| Crystal | Case | Functional | Remark | Result |
|---|---|---|---|---|
| Sb-doped InGaZnO4 (R3m, 25% of Ga sites substituted, 3.1×10²¹ cm⁻³) | crystalline, separate Ga and Zn layers, periodic dopants (q = 0, site sym. m), undoped r2SCAN cell, w/o SOC | LAK on r2SCAN geometries | not checked against measurements; one dopant per cell can't show mixed charge states | number of free charge carriers in the host bands per impurity atom 0.00 |
| AlN (P63mc) with P on 2.78% of the N sites (1.3×10²¹ cm⁻³) | periodic array of neutral dopants, at the undoped r2SCAN lattice, no spin-orbit coupling | LAK on r2SCAN geometries | not checked against measurements | number of free charge carriers in the host bands per impurity atom 0.00 |
| Y-doped InGaZnO4 (R3m, 11.1% of Ga sites substituted, 1.4×10²¹ cm⁻³) | ordered uncharged dopants in a crystal with separate gallium and zinc layers, r2SCAN-optimized lattice of the undoped material, spin-orbit effects ignored | HSE06 on r2SCAN geometries | not checked against measurements | number of free charge carriers in the host bands per impurity atom 0.00; theoretical band gap Eg of the undoped host 2.995 eV; theoretical E_LUMO − E_HOMO of the doped cell over the sampled k-points 3.099 eV |
| GaN:B (P63mc, [B] = 1.2×10²¹ cm⁻³, 2.78% of Ga sites) | neutral dopants on a regular lattice, r2SCAN cell of the dopant-free crystal, SOC off | LAK on r2SCAN geometries | not checked against measurements | number of free charge carriers in the host bands per impurity atom 0.00 |
| 2H-WSe2 (P63/mmc) with Tc on 4.17% of the W sites (6.7×10²⁰ cm⁻³) | bulk layered crystal, periodic array of neutral dopants, at the undoped r2SCAN+rVV10 lattice, site symmetry mm2, no spin-orbit coupling | r2SCAN on r2SCAN+rVV10 geometries | not checked against measurements; another form is close in energy, and other methods may prefer it; one dopant per cell can't show mixed charge states | number of free charge carriers in the host bands per impurity atom 0.00 |
| molybdenum-doped α-Ga2O3 (R-3c), 6.25% Ga-site substitution, 2.6×10²¹ cm⁻³ | neutral dopants on a regular lattice, r2SCAN cell of the dopant-free crystal, SOC off | HSE06 on r2SCAN geometries | not checked against measurements; one dopant per cell can't show mixed charge states | number of free charge carriers in the host bands per impurity atom 0.00 |
| MgZnO2 (Pmc21) with Zr replacing 12.5% of the Mg atoms, i.e. 2.6×10²¹ Zr atoms per cm³ | ordered alloy, neutral dopant supercell, cell not relaxed after doping (undoped r2SCAN lattice), m site, no spin-orbit | TASK on r2SCAN geometries | not checked against measurements; the host is distorted throughout the cell; another form is close in energy, and other methods may prefer it; one dopant per cell can't show mixed charge states | number of free charge carriers in the host bands per impurity atom 0.00 |
| Zr-doped anatase TiO2 (I41/amd) with 1.56% of the Ti sites substituted (4.6×10²⁰ cm⁻³) | neutral dopants on a regular lattice, r2SCAN cell of the dopant-free crystal, SOC off | LAK on r2SCAN geometries | not checked against measurements | number of free charge carriers in the host bands per impurity atom 0.00 |
| 4H-SiC:Pb (P63mc, [Pb] = 1.3×10²¹ cm⁻³, 2.78% of Si sites) | periodically repeated neutral dopants, h site coordinated by 4 C, r2SCAN lattice constants of the pristine host, site symmetry 3m, no SOC | TASK on r2SCAN geometries | not checked against measurements; another form is close in energy, and other methods may prefer it | number of free charge carriers in the host bands per impurity atom 0.00 |